Computed values

Rh2P (Fm-3m), (111) surface, 15.8 Å film by PBE → density of states within about 0.2 eV of the Fermi energy 0.378 states/eV per atom